Calculated properties

cubic TaMo₂ (space group #227) by DFT (r2SCAN) → B0 247 GPa
monoclinic Ag₂CuIn₂ (space group #12) by PET-OMat-S (machine-learned potential) → B0 65 GPa
monoclinic Co₄Ni₃Pd (space group #10) by EAM (force field) → B0 173 GPa
Sr2NaO2I (space group R-3m), on the lattice of Sr2AgO2I by SevenNet-l3i5 (machine-learned potential) → B0 48 GPa